formula  symmetry  system  functional  remark  result
HTB-FeF3  Cmcm  -  r²SCAN+U  -  mean phonon frequency (Fe) 281 cm-1; mean phonon frequency (F) 296 cm-1
tetragonal Hg2GeSiAs4  I-4, tetragonal  -  r²SCAN+rVV10  -  rms displacement along one axis at 0 K (Hg) 0.045 Å; rms displacement along one axis at 0 K (Ge) 0.042 Å; rms displacement along one axis at 0 K (Si) 0.050 Å; rms displacement along one axis at 0 K (As) 0.043 Å
orthorhombic CuFeO(PO4)  Pnma, orthorhombic  temp. 600 K  r²SCAN+U  -  frequency below which heat is carried (50%) 68 cm-1; frequency below which heat is carried (90%) 217 cm-1
orthorhombic Na4Mn2O5  Fddd, orthorhombic  -  r²SCAN+U  -  rms displacement along one axis at 0 K (Na) 0.060 Å; rms displacement along one axis at 0 K (Mn) 0.038 Å; rms displacement along one axis at 0 K (O) 0.056 Å
WTe2  R3m  electrons  r²SCAN+SOC  The undoped crystal's own electrons and holes change the coefficient by 10 μV/K or more up to 10¹⁹ per cm³ at 900 K, and the second set's often at heavier doping and lower temperature too. Those values hang on the gap, and on giving electrons and holes the same relaxation time. r2SCAN usually makes a gap too narrow. HSE06 gives these bands a gap of 0.96 eV  highest power factor over relaxation time (300 K) 21 ×10¹⁰ W/(m K² s); highest power factor over relaxation time (600 K) 54 ×10¹⁰ W/(m K² s); highest power factor over relaxation time (900 K) 84 ×10¹⁰ W/(m K² s)
GeIr2Se5  P2/m  holes  r²SCAN+SOC  The undoped crystal's own electrons and holes change the coefficient by 10 μV/K or more up to 10¹⁸ per cm³ at 600 K and up to 10¹⁹ at 900 K, and the second set's often at heavier doping and lower temperature too. Those values, of which some even have their sign reversed, hang on the gap, and on giving electrons and holes the same relaxation time. r2SCAN usually makes a gap too narrow. HSE06 gives these bands a gap of 1.30 eV  Seebeck coefficient at 600 K (doping 1e+18 per cm³) 687 μV/K; Seebeck coefficient at 600 K (doping 1e+19 per cm³) 546 μV/K; Seebeck coefficient at 600 K (doping 1e+20 per cm³) 348 μV/K; Seebeck coefficient at 600 K (doping 1e+21 per cm³) 152 μV/K
trigonal MgHgS2  P3m1, trigonal  -  r2SCAN  -  mean phonon frequency (Mg) 248 cm-1; mean phonon frequency (Hg) 57 cm-1; mean phonon frequency (S) 236 cm-1
CoIn3  P42/mnm  electrons  r²SCAN+SOC  The undoped crystal's own electrons and holes change the coefficient by 10 μV/K or more up to 10²¹ per cm³ at 300 K, up to 10²¹ at 600 K and up to 10²¹ at 900 K, and the second set's often at heavier doping and lower temperature too. Those values hang on the overlap, and on giving electrons and holes the same relaxation time  Seebeck coefficient at 900 K (doping 1e+18 per cm³) -44 μV/K; Seebeck coefficient at 900 K (doping 1e+19 per cm³) -44 μV/K; Seebeck coefficient at 900 K (doping 1e+20 per cm³) -44 μV/K; Seebeck coefficient at 900 K (doping 1e+21 per cm³) -49 μV/K